{"compound": "amorphous HfO2 with 6.7 OH per nm²", "system": "reaction O-[C4H12NSi]* + MoO2Cl2 → O-MoOCl2(O[C4H12NSi])* at a full inhibitor layer of bis(dimethylamino)dimethylsilane (bound by SiMe2(NMe2)2 + H* → SiC4H12N* + C2H7N; 1.7 per nm²), 1.19 nm² cell, gas at 10 Pa", "method": "transition-state theory on optB88-vdW//r2SCAN+rVV10", "remark": "not checked against measurements; an unconfirmed saddle; one patch of a glass that a learned potential made; the product can fall back, so it assumes a further step that takes 1 s; with estimated vibrations", "log10 of the site-normalized net reaction rate in s⁻¹ at 250 °C, with competing channels neglected": -10.2, "log10 of the site-normalized net reaction rate in s⁻¹ at 400 °C, with competing channels neglected": -6.9, "log10 of the site-normalized net reaction rate in s⁻¹ at 550 °C, with competing channels neglected": -7.2}
{"compound": "TiN(100) (clean surface)", "system": "reaction Mn(iPr-amd)2 → Mn(iPr-amd)* + iPr-amd* (Mn(iPr-amd)2 = bis(N,N'-diisopropylacetamidinato)manganese) at a full inhibitor layer of aniline (bound by aniline → C6H6N* + ½ H2; 4.5 per nm²), less one molecule per cell,, 10 Pa gas pressure, 1.78 nm² cell", "method": "transition-state theory on optB88-vdW//r2SCAN+rVV10", "remark": "not checked against measurements; a surface atom is drawn up, over an unknown barrier; from a constrained structure, not a true saddle; the final products' energy is unknown; the top may be a constrained point on the way into the layer; with estimated vibrations", "log10 of the site-normalized net reaction rate in s⁻¹ at 150 °C, with competing channels neglected": -48.4, "log10 of the site-normalized net reaction rate in s⁻¹ at 250 °C, with competing channels neglected": -40.1, "log10 of the site-normalized net reaction rate in s⁻¹ at 350 °C, with competing channels neglected": -34.4}
{"compound": "methyl-functionalized amorphous SiO2 (model of SiOCH) with 2.8 Si-CH3/nm² and 1.4 OH/nm²", "system": "bis(N,N'-diisopropylacetamidinato)cobalt adsorbed, surface cell area 1.45 nm²", "method": "transition-state theory on rev-vdW-DF2//r2SCAN+rVV10", "remark": "not checked against measurements; one patch of a glass that a learned potential made; the slab may have a lower form", "Arrhenius activation energy Ea,des for desorption of the intact molecule, T = 250 °C [eV]": 0.94, "log10 of the molecular desorption rate constant in s⁻¹ at 150 °C": 8.9, "log10 of the molecular desorption rate constant in s⁻¹ at 250 °C": 11.1, "log10 of the molecular desorption rate constant in s⁻¹ at 350 °C": 12.6}
{"compound": "bare W(110)", "system": "reaction SiH2(NEt2)2 → SiH2(NEt2)* + NEt2* (SiH2(NEt2)2 = bis(diethylamino)silane) at a full inhibitor layer of butanethiol (bound by BuSH → C4H9S* + ½ H2; 6.1 per nm²), 1.48 nm² cell", "method": "rev-vdW-DF2//r2SCAN+rVV10", "remark": "not checked against measurements; from a constrained structure, not a true saddle; the inhibitors move aside, over an unknown barrier", "ΔETS (vs. separated reactants) [eV]": 8.73, "transition-state energy relative to the adsorbed state [eV]": 9.14, "increase in TS energy caused by the inhibitor, relative to the uninhibited surface, each at its best site [eV]": 11.86}
{"compound": "bare Ru(0001)", "system": "tetrakis(dimethylamido)hafnium adsorbed on a full inhibitor layer of benzenethiol (bound by PhSH → C6H5S* + ½ H2; 1.9 per nm²), 1.57 nm² cell, gas at 10 Pa", "method": "transition-state theory on rev-vdW-DF2//r2SCAN+rVV10", "remark": "not checked against measurements; with estimated vibrations", "base-10 logarithm of the equilibrium fractional coverage of the intact adsorbate at 250 °C, without reactions": -9.1}
{"compound": "clean copper (111) surface", "system": "isopropoxodimethylaluminium adsorbed on a full inhibitor layer of acetylacetone (enol) (bound by Hacac → C5H7O2* + ½ H2; 2.7 per nm²), surface cell area 1.48 nm²", "method": "transition-state theory on r2SCAN+rVV10", "remark": "not checked against measurements; the inhibitors move aside, over an unknown barrier; with estimated vibrations", "log10 of the molecular desorption rate constant in s⁻¹ at 150 °C": 3.8, "log10 of the molecular desorption rate constant in s⁻¹ at 250 °C": 6.7, "log10 of the molecular desorption rate constant in s⁻¹ at 350 °C": 8.6}